Compound, Space group, System, Functional, Result
Ag3Te, C2/m, "neutral Te vacancy, 32-atom cell, Te-rich", DFT (PBEsol), E_f 1.08 eV
Ca3Au8Si3, P-1, "Pd substituting for Au (site 4 of 4), 1 in 16", DFT (PBEsol), DOS near EF (about ±0.4 eV) 0.369 states/eV per atom